At the r2SCAN+U+rVV10 level, NaTiSnCl₆ (sodium titanium tin chloride) in C2/c, no. 15 shows an average volume per atom of 25 Å3/atom.

At the r2SCAN meta-GGA level, Sc₂ZrP₂ (scandium zirconium phosphide) in P4/mbm, no. 127 shows an average volume per atom of 18 Å3/atom.

According to r2SCAN meta-GGA, Y₃GeS₂ in P3̄m1, no. 164 has an average volume per atom of 23 Å3/atom.

According to r2SCAN+rVV10, Rb₃CeAc₂Se₆ (rubidium cerium actinium selenide) in C2/m, no. 12 has an average volume per atom of 35 Å3/atom.